Calculated properties

In4PN3 [P-43m] / MACE-MPA-0 (machine-learned potential) / K0 108 GPa
MgCd2Zn2O5 [R3m] / WC (remark: doubtful: it includes the strain energy of another functional's geometry) / formation energy per atom -1.45 eV per atom
HfW3S4O4 [Cmmm], -0.75% biaxial strain in the (001) plane / DFT-PBE / mean atomic volume 15.1 Å³/atom
RbLaTa2O7 [P4/mmm] / DFT-r2SCAN / unit cell dimension a 3.881 Å / c 11.24 Å / crystallographic density Dx 6.848 g/cm³ / average distance from each atom to its closest neighbor 2.112 Å / shortest Ta–neighbor distance in the first coordination shell 1.789 Å / largest Ta–ligand distance in the first coordination shell 1.988 Å [experiment: a = 3.881, c = 11.121 Å (tetragonal layered perovskite, powder, X-ray diffraction)]